Simulation summary

1. vanadium dioxide(R), (100) slab, 9.2 Å film: PBE avg. NN distance r_NN 1.840 Å, film thickness t from the outermost nuclear positions 8.838 Å, separation of the closest pair of atoms 1.753 Å
2. trigonal PtNi₂ in P-3m1: LDA mean density of states in a window of roughly ±0.4 eV centred on E_F 1.495 states/eV per atom, near-E_F spin polarization -58.87 %, maximum atom-resolved spin moment 0.739 μ_B
3. SnSiO4 in Cmmm: LDA atomic volume 9.7 Å³/atom
4. orthorhombic CdHgZnTe₃(010) in Imm2, 4.6 Å film: PBE ionization energy 5.23 eV